At the DFT (PBEsol) level, Hg5SSeTe3 (R3m) (-1.6% biaxial strain in the (0001) plane) shows a cell volume per atom of 31.0 Å^3/atom. At the optB86b-vdW level, Mg4Te2I3Br (Cm) shows a cell volume per atom of 30.2 Å^3/atom.